Computed values

At the DFT-r2SCAN level, cubic perovskite TiSnO$_{3}$ (relaxed from Pm-3m) (remark: doubtful: it includes the strain energy of another functional's geometry) shows an energy relative to the P4mm structure of 116.2 meV/atom.
According to SCAN, AgIn (Pm-3m) (remark: doubtful: it includes the strain energy of another functional's geometry) has an energy relative to the P4mm structure of 39.38 meV/atom.